First-principles data

At the rev-vdW-DF2 level, single Re atom on freestanding monolayer 1H-TaS2 with an O_S substitutional defect in the upper face (at the transition state for passing through) shows a distortion energy of the sheet of 5.17 eV. At the DFT (r2SCAN) level, polar orthorhombic ZrO2 (space group Pca2_1) with 3.12% of the cations replaced by Ba and 3.12% by W (stress-free, one quasi-random Zr30BaWO64 cell, single domain, axis 1 the long one and 3 along the polarization as counted from fluorite) (remark: not checked against measurements; uncertain, as one strain is very soft) shows a piezoelectric strain constant d33 of -3.9 pm/V, a piezoelectric strain constant d31 of -14.7 pm/V, a piezoelectric strain constant d32 of -1.6 pm/V, a piezoelectric strain constant d15 of -7.5 pm/V and a piezoelectric strain constant d24 of 9.9 pm/V. At the RPBE//rev-vdW-DF2 level, CH2C(O)O on the (100) surface of rhodium (remark: the same calculation in rev-vdW-DF2 missed its lab check) shows an energy of formation from CH4(g), H2O(g) and H2(g) of 3.25 eV. At the optB88-vdW//rev-vdW-DF2 level, the reaction CH3CHC* → CH2CHC* + H* on Si/Ti-terminated Ti5Si3(0001) (remark: the same calculation in rev-vdW-DF2 missed its lab check; the program warned about an electronic state; the barrier may be too low, as DFT didn't follow the whole path) shows an intrinsic activation energy of the surface step, from the adsorbed reactant of 0.67 eV. According to hybrid DFT (HSE06), Si on Hf's site near the interface of monoclinic HfO2(001) on amorphous SiO2 (0.4 Å into the monoclinic HfO2 from interface 2, at a site bonded to 7 O) (remark: one site in one model; includes a wider rearrangement of the stack; involves a charge at which the stack's own anions bond to each other; this method missed its lab check) has an effective correlation energy U for defect charge q = +1 of -0.62 eV. According to harmonic transition-state theory on RPBE//rev-vdW-DF2, conversion of adsorbed cyclo[CCHCHCHCHCH] to adsorbed CHCHCHCHCHC on RuAl(110) terminated by both Al and Ru has a log10 of the forward rate coefficient in s⁻¹ at 200 °C of 7.6, a log10 of the forward rate coefficient in s⁻¹ at 300 °C of 8.6, a log10 of the forward rate coefficient in s⁻¹ at 400 °C of 9.3 and a log10(k_−1/s⁻¹), reverse step, T = 300 °C of 6.5. According to HSE06 on r2SCAN geometries, an In atom (bonded to 5 O and 1 H; to 5 O without the defect; 2.22 Å from the defect) at interstitial H (charge -1; as H on metal; nearest metals In at 1.9 Å, In at 2.0 Å, In at 2.2 Å, In at 3.0 Å and Zn at 3.3 Å) in In-Zn-O in the amorphous phase (In:Zn at. ratio 2:1) (remark: such values missed their lab check, which had only other elements; a learned potential made the glass; usually not the lowest form at this charge; includes a lasting rearrangement of the glass) has a nuclear quadrupole interaction constant C_Q(¹¹⁵In) of 168 MHz. At the rev-vdW-DF2 on r2SCAN+rVV10 geometries level, one N2 molecule in amorphous MgSiO3 (at one cell's bottleneck, centred 1.22 Å from the nearest atom of the undisturbed glass, closest contact N to Mg 2.15 Å) (remark: not checked against measurements; a learned potential made the glass; bonds of the glass change; counted from a lower form of the glass) shows an energy barrier for permeation from the gas phase to the highest saddle point on the most favourable path through the glass of 3.00 eV and a bottleneck energy of the easiest diffusion path through the glass, relative to the most stable site of 3.17 eV. At the hybrid DFT (HSE06) level, the La(Zr)–H(i) complex in zircon-type ZrSiO4 (charge +1, spin 1/2, about C1 symmetry, nucleus: Zr with 8 O at 2.06 to 2.30 Å, 2.22 Å from the atom with the most spin) (remark: this charge is never the stable one; the isotropic part is numerically unsure by about 3 MHz; the isotropic part lacks core polarization) shows an isotropic ⁹¹Zr HFCC of 10.2 MHz. At the HSE06 on r2SCAN geometries level, Cd-substituted Si (Fd-3m, dopant site fraction 3.12%, dopant density 1.5×10²¹ cm⁻³) (periodic array of neutral dopants, at the undoped r2SCAN lattice, no spin-orbit coupling) (remark: not checked against measurements; unreliable, as the coarse k-mesh may polarize the carriers falsely; its carriers are neither clearly free nor bound) shows a conduction-band-edge spin splitting ΔEc (minority − majority) of 0.042 eV. According to r2SCAN on HSE06 geometries, the Ga(Al)–Li(Al) complex in w-AlN (charge -1, spin 1/2, about Cs symmetry, nucleus: N with 3 Al at 1.88 to 1.89 Å and 1 Ga at 1.97 Å, 2.97 Å from the atom with the most spin) has a CQ(¹⁴N) of 1.14 MHz and a Voronoi atomic spin population ρ of 0.047 electrons. According to DFT (r2SCAN), interstitial H in amorphous In-W oxide (In:W = 5:1) (165-atom sample no. 4, Fermi level at the conduction band minimum, against ½H2) (remark: a learned potential made the glass; not checked against measurements; includes a lasting rearrangement of the glass) has an E_form at the most stable site (OH beside 2 trapped e⁻, q = -1) of -0.38 eV. According to rev-vdW-DF2, the CH3C(CH2)NCH2 adsorbate on a Ni/Si-terminated NiSi(010) slab (bulk axes b < a < c) (remark: this method missed its lab check on binding energies) has a harmonic Gibbs free energy of adsorption at 10 Pa and 200 °C of -1.96 eV, a harmonic Gibbs free energy of adsorption at 10 Pa and 300 °C of -1.66 eV and a harmonic Gibbs free energy of adsorption at 10 Pa and 400 °C of -1.36 eV. At the HSE06-D3(BJ)//r2SCAN+rVV10 level, the reaction Ti(NMe2)4 → Ti(NMe2)3* + NMe2* (dissociative adsorption) on GaAs(110) surface without adsorbates (1.35 nm² cell) (remark: r2SCAN+rVV10 missed its lab check on barriers; a higher saddle may lie on the way; the saddle covers only a later part of the step; the saddle may be that of another motion) shows an Ea from the adsorbed state of 0.58 eV, an energy of the transition state above the separated reactants of -1.18 eV and an overall reaction barrier, maximum energy rise from any state to a subsequent state of 0.58 eV. At the harmonic transition-state theory on r2SCAN+rVV10//rev-vdW-DF2 level, the reaction N2O* → NO* + N* on Mo(110) precovered with 1.8 CH2CHCHCH2 per nm² (1.12 nm² cell) (remark: the same calculation in rev-vdW-DF2 missed its lab check on clean surfaces' barriers; the layer rearranges into a lower form than its reference; the layer has a lower arrangement that the search missed; the layer rearranges into a higher form than its reference, and a lower one may exist) shows a log10 of the reverse reaction rate per site in s⁻¹ at unit coverages and 300 °C of -13.5. At the hybrid DFT (HSE06) level, interstitial O near a-SiO2 on a-InGaZnO4, model 2 (1.1 Å into the amorphous SiO2 from interface 2, bonded to 1 In + 1 O at charge +1, bonded to 3 In at charge -2) (remark: one site in one model; the glass itself may hold the carrier; includes a wider rearrangement of the stack; the defect moves or rebonds away from this site; this method missed its lab check; includes rebonding) shows a ΔQ = (Σ mi ΔR_i²)^½ between charge states 0 and -2 of 33.0 amu^½ Å. At the HSE06 (relaxed in HSE06) level, the interstitial N2 molecule in In2O3 (amorphous) (mean over sites beside voids) (remark: a learned potential made the glass; not checked against measurements; a lower hop is often missed; one hop doesn't show how mobile it is; the sites that gave a value needn't be typical) shows a minimum activation energy for a single N2 diffusion jump in the 0 charge state of 1.49 eV. According to binary-encounter-Bethe (BEB) theory on G0W0 levels//ωB97X-D3(BJ), gaseous AgCl(PMe3) (name: chloro(trimethylphosphine)silver) (remark: not checked against measurements) has a total cross section for ionization by electron impact at 70 eV of 22.6 Å², a total cross section for ionization by electron impact at 100 eV of 21.9 Å², a total cross section for ionization by electron impact at 200 eV of 17.4 Å², a total cross section for ionization by electron impact at 500 eV of 10.2 Å² and a total cross section for ionization by electron impact at 1000 eV of 6.22 Å². According to LAK on r2SCAN geometries, a Ga atom (bonded to 4 O; 2.38 Å from the defect) at an O vacancy (charge +2; the missing O was bonded to 3 Ga; nearest metals Ga at 2.1 Å, Ga at 2.4 Å, Ga at 3.0 Å, Ga at 3.1 Å and Ga at 3.6 Å) in In-Ga-O in the amorphous phase (In:Ga at. ratio 1:5) (remark: such values missed their lab check; a learned potential made the glass; includes a lasting rearrangement of the glass) has a nuclear quadrupole coupling constant C_Q of ⁷¹Ga of -23.1 MHz. At the r2SCAN on HSE06 geometries level, the Ga(Hf)–H(i) complex in ordered Hf0.5Zr0.5O2 (space group #7) (polar orthorhombic phase, Hf and Zr in alternate (001) planes, charge +1, spin 1/2, about C1 symmetry, nucleus: O with 2 Hf at 2.05 to 2.12 Å and 1 Zr at 2.16 Å, 4.86 Å from the atom with the most spin) (remark: a lower, rearranged state exists; in a test radical the isotropic part was over 25% off the all-electron value) shows an a_iso(¹⁷O) of -5.91 MHz and an anisotropic ¹⁷O hyperfine coupling constant b (A∥ = a + 2b) of -5.66 MHz. According to TASK, interstitial H near the interface of SiO2 on relaxed Si0.25Ge0.75(001) (8.6 Å into the Si0.25Ge0.75 from interface 1, bonded to 1 Ge + 1 Si at charge +1, bonded to 1 Si at charge -1) (remark: one site in one model; a metastable level in HSE06; the same calculation in HSE06 missed its lab check) has an Et − Ev (+1/0), Si0.25Ge0.75 of 0.46 eV and an Et − Ev (0/-1), Si0.25Ge0.75 of 0.06 eV. According to DFT-PBEsol, the band of the bend of CH bonded to two C and Co (the 2nd highest in wavenumber of 6 such; one mode per cell) at the reacting site after the step CoCp(CO)2 → Co(C5H5)(CO)* + CO* on clean Ru(0001) surface (1.0 nm² cell) (remark: not checked against measurements; the product may have lower forms) has an IIR per cell (E ⊥ surface) of 0.0 km/mol. According to optB88-vdW//rev-vdW-DF2, Ta(NH)F5* → Ta(NH)F4* + F* on the N-terminated ε-TaN(10-11) surface (remark: the same calculation in rev-vdW-DF2 missed its lab check) has an intrinsic activation energy of the surface step, from the adsorbed reactant of 0.08 eV. According to r2SCAN with semicore states, an O atom (bonded to 1 Ga and 2 Zn at 1.80 to 1.94 Å) in Ga-Zn-O in the amorphous phase (Ga:Zn at. ratio 1:1) (defect-free, quenched sample 8) (remark: such values missed their lab check; a learned potential made the glass) has a nuclear quadrupole coupling constant C_Q of ¹⁷O of 4.09 MHz.